## Ca$_{2}$In$_{8}$Sn [Cmmm], $\mathrm{Pb_{In}}$ (site 3 of 3), 1 in 24
r2SCAN meta-GGA results
lattice constant a: 6.597 Å
lattice constant b: 6.607 Å
lattice constant c: 13.76 Å
mean distance from the doped site to its 10 nearest neighbours: 3.340 Å
change in volume per atom: 0.572 %

## ordered Sn$_{0.1}$Ge$_{0.2}$Si$_{0.7}$ [Imm2], neutral $\mathrm{Si_{Ge}}$ (next to 2 Si and 2 Sn), 50-atom cell
r²SCAN50 results
calculated widest gap near the Fermi level: 2.850 eV
calculated gap between filled and empty levels: 2.850 eV

## MgGaAlSeS2Te [P1]
DFT (PBEsol) results
bulk modulus: 37 GPa

## Cs$_{3}$K$_{2}$AuAs$_{2}$(11-20) [R-3m], 11.9 Å film
r2SCAN meta-GGA results
surface energy: 0.32 J/m2

## In$_{3}$Al$_{3}$B$_{2}$N$_{8}$ [Cmm2], $\mathrm{Pb_{In}}$ (site 2 of 2), 1 in 6
r²SCAN+rVV10 results
remark: doubtful
net spin moment of the cell: 0.500 μB
largest spin moment on one atom: 0.083 μB

## ilmenite-type NiTiO$_{3}$, vanadium-on-titanium substitution, 1 in 8
r2SCAN meta-GGA results
remark: not the ground state; doubtful
lattice constant a: 5.011 Å
lattice constant c: 13.73 Å
mean distance from the doped site to its 6 nearest neighbours: 1.949 Å
change in volume per atom: -0.505 %

## Zr$_{4}$CrZn$_{3}$(110) [P4/mmm], 9.3 Å film
HISS results
magnetic moment: 0.03 μB/atom

## Li$_{4}$CdP$_{2}$ [R-3m], neutral $\mathrm{Li_{Cd}}$, 28-atom cell, from the pure elements
DFT (PBEsol) results
formation energy: 0.23 eV

## t-ZrO$_{2}$, $\mathrm{Ba_{Zr}}$, 1 in 16
rVV10 results
remark: doubtful: it includes the strain energy of another functional's geometry
substitution energy: 6.46 eV

## Y$_{5}$Si$_{3}$ [P6$_{3}$/mcm], $\mathrm{Ga_{Si}}$, 1 in 12
r2SCAN meta-GGA results
density of states within about 0.4 eV of the Fermi level: 0.566 states/eV per atom

## CoTeI, neutral $\mathrm{V_{Co}}$ in a sheet, 36-atom cell
r2SCAN meta-GGA results
net spin moment of the cell: 1 μB
largest spin moment on one atom: 0.168 μB

## NpH$_{3}$ [P-3m1], $\mathrm{La_{Np}}$, 1 in 12
DFT-LDA results
density of states within about 0.4 eV of the Fermi level: 1.230 states/eV per atom
spin polarisation near the Fermi level: 7.41 %
net spin moment of the cell: 3.6 μB
largest spin moment on one atom: 2.753 μB

## CaCu2Zn3 [P6/mmm]
TASK results
density of states within about 0.4 eV of the Fermi level: 0.403 states/eV per atom

## NbRu$_{3}$(100) [I4/mmm], 5.8 Å film
DFT-LDA results
density of states within about 0.2 eV of the Fermi level: 1.428 states/eV per atom

## GaAl$_{4}$P$_{4}$As [I-4], neutral $\mathrm{Ga_{P}}$, 40-atom cell
DFT (PBEsol) results
net spin moment of the cell: 2 μB
largest spin moment on one atom: 0.271 μB

## Al2GeTe [I-42d], (110) surface, 14.8 Å film
PBEsol+D3 results
calculated smallest direct gap: 0.716 eV

## BaAlAs$_{2}$O$_{8}$ [P-3m1]
r2SCAN meta-GGA results
bulk modulus: 76 GPa

## Hf$_{3}$Sn$_{5}$B$_{4}$N$_{4}$ [Cm]
PET-OMat-S (machine-learned potential) results
remark: doubtful: it relaxed to a cell whose proportions differ from the given one's by over 8%
highest zone-centre vibration of the computed cell: 990.0 cm⁻¹

## TiPtSeSTe$_{2}$ [P1]
r²SCAN+rVV10 results
formation energy: -0.80 eV/atom

## CoIn$_{2}$(010) [Fddd], 9.4 Å film
DFT (PBEsol) results
magnetic moment: 0.25 μB/atom

## Hg$_{2}$Zn$_{8}$S$_{2}$Te$_{3}$Se$_{5}$ [C2]
DFT (PBEsol) results
formation energy: -0.50 eV/atom

## EuAg$_{2}$Si$_{2}$ [Fmmm]
TASK results
magnetic moment: 1.36 μB/atom

## Nb$_{14}$VPt [P4/mmm], neutral $\mathrm{v_{Nb}}$ (site 3 of 5), 32-atom cell
DFT (PBEsol) results
density of states within about 0.4 eV of the Fermi level: 0.991 states/eV per atom

## PdAl$_{4}$Si [I4$_{1}$/amd], neutral $\mathrm{V_{Al}}$, 48-atom cell, from the pure elements
BEEF-vdW results
remark: doubtful: it includes the strain energy of another functional's geometry
formation energy: 0.94 eV